Relaxed structures from a DFT study of Mn substituting for Ni at the coincidence interface of NiAl(110) with two sheets of graphene

They can include metastable forms and reference structures, such as a clean host or a free molecule. Learned potentials proposed many of the starting structures, and made any amorphous part.

A slab (Al54C80MnNi53, net moment 4.1 μB), relaxed in r2SCAN+rVV10 with the first 58 atoms held:
188
Lattice="8.5725 0 0 0 12.1234 0 0 0 30.2" pbc="T T F"
C 2.044 1.199 9.864
C 3.47 1.199 9.864
C 6.331 1.199 9.865
C 7.757 1.199 9.866
C 1.327 2.412 9.865
C 4.187 2.412 9.863
C 5.614 2.412 9.862
C 8.474 2.412 9.865
C 2.045 3.624 9.863
C 3.47 3.624 9.86
C 6.331 3.624 9.861
C 7.756 3.624 9.864
C 1.327 4.836 9.861
C 4.188 4.836 9.86
C 5.614 4.836 9.861
C 8.475 4.836 9.862
C 2.044 6.049 9.86
C 3.47 6.049 9.861
C 6.331 6.049 9.863
C 7.757 6.049 9.862
C 1.327 7.261 9.861
C 4.188 7.262 9.86
C 5.614 7.262 9.861
C 8.475 7.261 9.862
C 2.045 8.473 9.863
C 3.47 8.473 9.86
C 6.331 8.473 9.861
C 7.756 8.473 9.864
C 1.327 9.686 9.865
C 4.187 9.686 9.863
C 5.614 9.685 9.862
C 8.474 9.686 9.865
C 2.044 10.899 9.864
C 3.47 10.899 9.864
C 6.331 10.898 9.865
C 7.757 10.898 9.866
C 1.327 12.11 9.864
C 4.188 12.11 9.863
C 5.613 12.11 9.865
C 8.475 12.11 9.866
Al 0.838 2.009 13.417
Al 3.696 2.007 13.418
Al 6.553 2.006 13.42
Al 0.839 6.049 13.422
Al 3.695 6.049 13.416
Al 6.554 6.049 13.416
Al 0.838 10.088 13.417
Al 3.696 10.09 13.418
Al 6.553 10.091 13.42
Ni 2.267 4.027 13.597
Ni 5.124 4.03 13.598
Ni 7.98 4.028 13.596
Ni 2.267 8.07 13.597
Ni 5.124 8.068 13.598
Ni 7.98 8.07 13.596
Ni 2.263 12.11 13.598
Ni 5.123 12.11 13.597
Ni 7.985 12.11 13.596
C 0.648 1.2 6.492
C 3.509 1.2 6.492
C 4.934 1.2 6.492
C 7.795 1.2 6.492
C 1.366 2.412 6.492
C 2.791 2.412 6.491
C 5.652 2.412 6.492
C 7.077 2.412 6.492
C 0.648 3.624 6.491
C 3.509 3.624 6.491
C 4.934 3.624 6.491
C 7.795 3.624 6.491
C 1.366 4.837 6.49
C 2.791 4.837 6.49
C 5.652 4.837 6.49
C 7.077 4.837 6.49
C 0.648 6.049 6.49
C 3.509 6.049 6.49
C 4.934 6.049 6.49
C 7.795 6.049 6.49
C 1.366 7.261 6.49
C 2.791 7.261 6.49
C 5.652 7.261 6.49
C 7.077 7.261 6.49
C 0.648 8.473 6.491
C 3.509 8.474 6.491
C 4.934 8.473 6.491
C 7.795 8.474 6.491
C 1.366 9.686 6.492
C 2.791 9.686 6.491
C 5.652 9.686 6.492
C 7.077 9.686 6.492
C 0.648 10.898 6.492
C 3.509 10.899 6.492
C 4.934 10.898 6.492
C 7.795 10.899 6.492
C 1.366 12.111 6.492
C 2.791 12.111 6.492
C 5.652 12.111 6.492
C 7.077 12.111 6.492
Ni 2.266 2.008 15.534
Ni 5.123 2.008 15.536
Ni 7.983 2.007 15.536
Al 0.838 4.027 15.512
Al 3.694 4.027 15.512
Al 6.553 4.027 15.512
Ni 2.267 6.048 15.536
Ni 5.122 6.048 15.531
Ni 7.982 6.048 15.531
Al 0.838 8.069 15.509
Al 3.694 8.069 15.51
Al 6.553 8.069 15.505
Ni 2.266 10.091 15.536
Ni 5.122 10.091 15.532
Ni 7.984 10.091 15.532
Al 0.838 12.111 15.513
Al 3.694 12.111 15.512
Al 6.553 12.111 15.511
Al 0.839 2.008 17.546
Al 3.693 2.007 17.546
Al 6.553 2.007 17.546
Ni 2.266 4.033 17.532
Ni 5.122 4.028 17.527
Ni 7.983 4.028 17.527
Al 0.839 6.048 17.547
Al 3.694 6.048 17.547
Al 6.552 6.046 17.538
Ni 2.266 8.069 17.52
Ni 5.131 8.069 17.513
Ni 7.974 8.069 17.513
Al 0.839 10.09 17.547
Al 3.694 10.091 17.547
Al 6.553 10.092 17.538
Ni 2.266 12.105 17.532
Ni 5.122 12.111 17.527
Ni 7.983 12.11 17.527
Al 0.809 8.069 19.525
Al 3.724 8.069 19.525
Ni 2.266 2.007 19.574
Ni 5.122 2.007 19.575
Ni 7.983 2.008 19.575
Al 0.837 4.026 19.557
Al 3.696 4.026 19.557
Al 6.552 4.022 19.555
Ni 5.137 6.042 19.564
Ni 7.968 6.041 19.564
Ni 2.266 6.072 19.608
Al 6.553 8.069 19.564
Ni 2.267 10.066 19.608
Ni 5.138 10.097 19.564
Ni 7.968 10.097 19.564
Al 0.837 12.113 19.558
Al 3.696 12.113 19.557
Al 6.553 12.116 19.555
Ni 5.142 0.004 21.581
Ni 7.962 0.004 21.58
Al 0.838 2.007 21.594
Al 3.695 2.008 21.594
Al 6.553 2.007 21.593
Ni 2.266 4.021 21.57
Ni 5.143 4.011 21.58
Ni 7.963 4.011 21.581
Al 0.788 5.98 21.586
Al 3.744 5.98 21.586
Al 6.552 6.053 21.593
Ni 5.092 8.069 21.583
Ni 8.013 8.069 21.583
Al 6.553 10.085 21.593
Al 0.788 10.159 21.586
Al 3.745 10.159 21.586
Ni 2.267 12.118 21.571
Mn 2.266 8.069 21.696
Ni 2.266 2.007 23.505
Ni 5.124 2.007 23.509
Ni 7.982 2.008 23.509
Ni 5.132 6.039 23.517
Ni 7.973 6.039 23.517
Ni 2.265 6.099 23.477
Ni 2.268 10.04 23.478
Ni 5.132 10.099 23.517
Ni 7.973 10.099 23.517
Al 0.844 4.028 23.702
Al 3.689 4.029 23.701
Al 6.552 4.021 23.709
Al 6.553 8.069 23.702
Al 0.844 12.11 23.702
Al 3.689 12.11 23.702
Al 6.553 12.117 23.709
Al 0.764 8.069 23.85
Al 3.769 8.069 23.85
